crystal, space group, theory, net magnetic moment [μB per atom]
LiZnP, P63mc, PBEsol, 0.0
tetragonal AlBe2LiS4, I-42m, r2SCAN, 0.0
La3Ru, Pnma, r2SCAN, 0.0
orthorhombic ZnNiCaSi, Cmcm, PBEsol, 0.0
monoclinic Na2KB3O6, P2_1/c, r2SCAN, 0.0
rhombohedral PaBiBa2O6, R-3, r2SCAN, 0.0
monoclinic In2Se3, P2_1/m, r2SCAN, 0.0
Li2As, Pnma, r2SCAN, 0.0